{"compound": "Sc₂HfIn₃", "space_group": "P4/mmm", "system": "(101) slab, 6.1-Å-thick slab", "method": "DFT-r2SCAN", "E_surf [J/m²]": 1.4}
{"compound": "RhCu5", "space_group": "R32", "system": "(10-10) surface, 5.1 Å film", "method": "HSE12", "DOS near EF (about ±0.2 eV) [states/eV per atom]": 0.241}
{"compound": "tantalum diboride", "space_group": "I4₁/amd", "system": "(100) slab, 9.5-Å-thick slab", "method": "HISS", "WF [eV]": 5.1, "measured": "TaB2 (P6/mmm): work function = 4.09 eV (298 K)"}
{"compound": "In₃GaAl₄As₈", "space_group": "Pm", "system": "neutral In_Al (site 2 of 4), relative to the pure elements, supercell of 32 atoms", "method": "DFT-PBEsol", "defect formation energy [eV]": 0.5}
{"compound": "AcIrCoO₆", "space_group": "P312", "system": "neutral Acᵢ, periodic cell with 27 atoms", "method": "DFT-HSE06", "M_tot per cell [Bohr magnetons]": 0.000, "highest spin magnetic moment among all atomic sites [Bohr magnetons]": 0.009}
{"compound": "Fe₅Pt₂PdNi₂", "space_group": "P4/mmm", "system": "(110) slab, 7.4-Å-thick slab", "method": "DFT-r2SCAN", "DOS near EF (about ±0.2 eV) [states/eV per atom]": 0.751, "spin polarisation in the vicinity of the Fermi level [%]": -64.87, "highest spin magnetic moment among all atomic sites [Bohr magnetons]": 3.378}
{"compound": "Ti₂InN", "space_group": "R3m", "system": "(112̄0) slab, 9.1-Å-thick slab", "method": "r²SCAN+SOC", "remark": "doubtful: it includes the strain energy of another functional's geometry", "E_surf [J/m²]": 1.9}
{"compound": "Y₆Al₂O", "space_group": "Fm3̄m", "system": "(111) slab, 5.5-Å-thick slab", "method": "DFT-r2SCAN", "average nearest-neighbour interatomic distance [Å]": 2.579, "distance between the top and bottom atomic planes of the slab [Å]": 2.902, "minimum nearest-neighbour distance [Å]": 2.402}
{"compound": "YZr₃N₄", "space_group": "Cmmm", "system": "neutral V_N (next to 1 Y and 5 Zr), periodic cell with 32 atoms", "method": "r²SCAN+SOC", "DOS near EF (about ±0.4 eV) [states/eV per atom]": 0.280}
{"compound": "Ir₂CoPt", "space_group": "R3m", "method": "MACE-MPA-0 (machine-learned potential)", "ΔEf [eV atom⁻¹]": 0.0}
{"compound": "BaIn2Te4", "space_group": "P4/nbm", "system": "(100) surface, 12.7 Å film", "method": "DFT-PBEsol", "electron affinity (EA) [eV]": 4.2}
{"compound": "Rh₂Ga₂Ge", "space_group": "P3̄m1", "method": "DFT-HSE06", "DOS near EF (about ±0.4 eV) [states/eV per atom]": 0.381}